First-principles data

| compound | space group | system | theory | remark | result |
|---|---|---|---|---|---|
| tetragonal BaNi₂As₂ | I4/mmm, No. 139 | r2SCAN lattice parameters and atomic positions | HSE06 + Boltzmann transport with a constant mean free path | the same calculation in r2SCAN missed its lab check; a component's sign depends on the scattering that is assumed; so anisotropic that a polycrystal's value can lie far from the mean | normal Hall coefficient at 295 K (low field along a, negative for n-type conduction) -0.750 ×10⁻¹⁰ m³/C; 295 K low-field ordinary Hall coefficient (B along c, electrons negative, holes positive) 0.476 ×10⁻¹⁰ m³/C; ordinary Hall effect (OHE) coefficient averaged over orientations at 295 K (weak field, negative for electrons) -0.341 ×10⁻¹⁰ m³/C |
| Ge1 Li2 Zn1 | P6₃/mmc, No. 194 | r2SCAN lattice parameters and atomic positions | r²SCAN + SOC + Boltzmann transport with a constant relaxation time | the same calculation in r2SCAN missed its lab check on Hall coefficients for a constant mean free path; so anisotropic that a polycrystal's value can lie far from the mean | normal Hall coefficient at 295 K (low field along a, negative for n-type conduction) -33.3 ×10⁻¹⁰ m³/C; 295 K low-field ordinary Hall coefficient (B along c, electrons negative, holes positive) 10.2 ×10⁻¹⁰ m³/C; ordinary Hall effect (OHE) coefficient averaged over orientations at 295 K (weak field, negative for electrons) -18.8 ×10⁻¹⁰ m³/C |
| full-Heusler Ni₂HfSn | - | r2SCAN lattice parameters and atomic positions | r²SCAN + SOC + Boltzmann transport with a constant relaxation time | the same calculation in r2SCAN missed its lab check on Hall coefficients for a constant mean free path | ordinary Hall coefficient for ω_cτ ≪ 1 at 295 K (R_H < 0 for electrons) 1.95 ×10⁻¹⁰ m³/C |
| TlTe (thallium monotelluride) | I4/mcm, No. 140 | r2SCAN lattice parameters and atomic positions | r²SCAN + Boltzmann transport with a constant mean free path | this method missed its lab check; without dispersion, so weakly bound layers or chains may lie too far apart; a component's sign depends on the scattering that is assumed; so anisotropic that a polycrystal's value can lie far from the mean | normal Hall coefficient at 295 K (low field along a, negative for n-type conduction) 20.2 ×10⁻¹⁰ m³/C; 295 K low-field ordinary Hall coefficient (B along c, electrons negative, holes positive) 28.1 ×10⁻¹⁰ m³/C; ordinary Hall effect (OHE) coefficient averaged over orientations at 295 K (weak field, negative for electrons) 22.9 ×10⁻¹⁰ m³/C |
| ZrCuGa | P63/mmc | r2SCAN structure | r²SCAN + Boltzmann transport with a constant mean free path | this method missed its lab check; the lattice has imaginary phonons at 295 K in one or more functionals | normal Hall coefficient at 295 K (low field along a, negative for n-type conduction) 0.728 ×10⁻¹⁰ m³/C; 295 K low-field ordinary Hall coefficient (B along c, electrons negative, holes positive) 4.68 ×10⁻¹⁰ m³/C; ordinary Hall effect (OHE) coefficient averaged over orientations at 295 K (weak field, negative for electrons) 2.04 ×10⁻¹⁰ m³/C |
| Hg2 Sr1 | Imma, No. 74 | crystal structure from r²SCAN, cell edges a, b, c in order of increasing length | HSE06 + Boltzmann transport with a constant mean free path | the same calculation in r2SCAN missed its lab check; a component's sign depends on the scattering that is assumed | normal Hall coefficient at 295 K (low field along a, negative for n-type conduction) 0.232 ×10⁻¹⁰ m³/C; 295 K ordinary Hall coeff. (low field, B along b, − for electrons, + for holes) 9.09 ×10⁻¹⁰ m³/C; 295 K low-field ordinary Hall coefficient (B along c, electrons negative, holes positive) -0.117 ×10⁻¹⁰ m³/C; ordinary Hall effect (OHE) coefficient averaged over orientations at 295 K (weak field, negative for electrons) 3.07 ×10⁻¹⁰ m³/C |
| LaRh2Ge2 | I4/mmm | r2SCAN structure | LAK + Boltzmann transport with a constant relaxation time | the same calculation in r2SCAN missed its lab check on Hall coefficients for a constant mean free path; a component's sign depends on the scattering that is assumed; so anisotropic that a polycrystal's value can lie far from the mean | normal Hall coefficient at 295 K (low field along a, negative for n-type conduction) 5.11 ×10⁻¹⁰ m³/C; 295 K low-field ordinary Hall coefficient (B along c, electrons negative, holes positive) 3.06 ×10⁻¹⁰ m³/C; ordinary Hall effect (OHE) coefficient averaged over orientations at 295 K (weak field, negative for electrons) 4.43 ×10⁻¹⁰ m³/C |
| Li7Pb2 | P-3m1 | r2SCAN structure | LAK + Boltzmann transport with a constant relaxation time | the same calculation in r2SCAN missed its lab check on Hall coefficients for a constant mean free path; so anisotropic that a polycrystal's value can lie far from the mean | normal Hall coefficient at 295 K (low field along a, negative for n-type conduction) 7.71 ×10⁻¹⁰ m³/C; 295 K low-field ordinary Hall coefficient (B along c, electrons negative, holes positive) 9.26 ×10⁻¹⁰ m³/C; ordinary Hall effect (OHE) coefficient averaged over orientations at 295 K (weak field, negative for electrons) 8.22 ×10⁻¹⁰ m³/C |